With r²SCAN+U, we obtain for RbFeO$_{2}$ (rubidium ferrite) [Ima2, #46] a density of 4.22 g/cm³. Calculations on BeCu$_{2}$O$_{3}$ [P$\bar{4}$m2, #115] with r²SCAN+U yield a density of 5.43 g/cm³ and an energy above competing phases of 28 meV/atom. Calculations on Pt$_{3}$GeSe$_{5}$ [Pm, #6] with r²SCAN+rVV10 yield a density of 9.72 g/cm³, an energy above competing phases of 25 meV/atom, a cohesive energy of 4.47 eV/atom and a states at Fermi level of 0.11 per eV per atom. With r2SCAN meta-GGA, we obtain for Ga$_{2}$CdO$_{2}$ [P2$_{1}$/c, #14] a density of 5.96 g/cm³, an energy above competing phases of 97 meV/atom, a cohesive energy of 3.80 eV/atom and a states at Fermi level of 0.07 per eV per atom. Calculations on Ni$_{2}$P (dinickel phosphide) [P$\bar{6}$2m, #189] with r²SCAN+rVV10 yield a density of 7.61 g/cm³, a cohesive energy of 4.96 eV/atom and a states at Fermi level of 0.632 per eV per atom. Measurements on it find a density of 7.33 g/cm³ (hexagonal, theoretical density). With r2SCAN meta-GGA, we obtain for GeS2 [Cmcm] a density of 3.74 g/cm³, an energy above competing phases of 259 meV/atom, a cohesive energy of 3.41 eV/atom and a states at Fermi level of 0.21 per eV per atom. As measured, GeS2 (phase not stated) has a cohesive energy of 3.63 eV per atom (heats of formation). As measured, GeS2 (β (low-temperature form)) has a density of 2.99 g/cm³. Calculations on ZrRhMnO$_{5}$ [P$\bar{1}$, #2] with r²SCAN+U yield a density of 6.25 g/cm³, an energy above competing phases of 37 meV/atom and a states at Fermi level of 0.11 per eV per atom. With r²SCAN+rVV10, we obtain for VBi$_{2}$Te$_{5}$ [P$\bar{3}$m1, #164] a density of 7.22 g/cm³, an energy above competing phases of 91 meV/atom and a cohesive energy of 3.10 eV/atom. With r²SCAN+rVV10, we obtain for GaPdF$_{7}$ [P2$_{1}$/c, #14] a density of 4.91 g/cm³, an energy above competing phases of 26 meV/atom and a cohesive energy of 3.58 eV/atom. Calculations on Ti2Mn2GaC3 [P63/mmc] with r2SCAN meta-GGA yield a density of 6.01 g/cm³, an energy above competing phases of -7 meV/atom, a cohesive energy of 5.77 eV/atom and a states at Fermi level of 0.26 per eV per atom. With r2SCAN meta-GGA, we obtain for AlPO4 [P-4m2] a density of 3.24 g/cm³, an energy above competing phases of 203 meV/atom and a cohesive energy of 5.71 eV/atom. When AlPO4 (phase not stated) is measured, the density is 2.56 g/cm³ (296 K). Calculations on Sc2CrS4 [I41/amd] with r2SCAN meta-GGA yield a density of 3.11 g/cm³, an energy above competing phases of 71 meV/atom and a cohesive energy of 5.09 eV/atom. With r2SCAN meta-GGA, we obtain for Bi$_{2}$CaSiO$_{6}$ [P2$_{1}$/c, #14] a density of 6.69 g/cm³, an energy above competing phases of 10 meV/atom and a cohesive energy of 5.11 eV/atom. Calculations on InPtFeO$_{5}$ [P$\bar{1}$, #2] with r²SCAN+U yield a density of 7.41 g/cm³ and an energy above competing phases of 168 meV/atom. With r2SCAN meta-GGA, we obtain for AlCo$_{4}$Fe$_{4}$MnTi$_{3}$Si$_{3}$ [P4/mmm, #123] a density of 7.00 g/cm³, an energy above competing phases of 3 meV/atom, a cohesive energy of 5.06 eV/atom and a states at Fermi level of 0.21 per eV per atom. With r²SCAN+rVV10, we obtain for Be$_{3}$HgO$_{4}$ [I$\bar{4}$2m, #121] a density of 6.79 g/cm³, an energy above competing phases of 297 meV/atom and a cohesive energy of 5.06 eV/atom. Calculations on SnFeLi$_{2}$O$_{4}$ [I$\bar{4}$m2, #119] with r²SCAN+U yield a density of 5.23 g/cm³. Calculations on Br$_{3}$F$_{5}$ [Cm, #8] with r²SCAN+rVV10 yield a density of 3.93 g/cm³, an energy above competing phases of 17 meV/atom and a cohesive energy of 1.89 eV/atom. Calculations on BaKSbO$_{4}$ [P4/nmm, #129] with r²SCAN+rVV10 yield a density of 5.49 g/cm³, an energy above competing phases of 33 meV/atom and a cohesive energy of 4.67 eV/atom. With r2SCAN meta-GGA, we obtain for Ba2MoN2 [Pmmn] a density of 6.07 g/cm³, an energy above competing phases of 194 meV/atom, a cohesive energy of 4.53 eV/atom and a states at Fermi level of 0.17 per eV per atom. Calculations on BeZnMgS$_{3}$ [Cm, #8] with r²SCAN+rVV10 yield a density of 3.17 g/cm³, an energy above competing phases of 29 meV/atom and a cohesive energy of 4.04 eV/atom. Calculations on Li5BiO [P212121] with r2SCAN meta-GGA yield a density of 4.04 g/cm³, an energy above competing phases of 18 meV/atom and a cohesive energy of 3.05 eV/atom. With r2SCAN meta-GGA, we obtain for Be4BP [I-4] a density of 2.34 g/cm³, an energy above competing phases of 680 meV/atom, a cohesive energy of 3.63 eV/atom and a states at Fermi level of 0.19 per eV per atom. With r²SCAN+U, we obtain for double perovskite IrNiLa$_{2}$O$_{6}$ a density of 8.34 g/cm³ and an energy above competing phases of -4 meV/atom.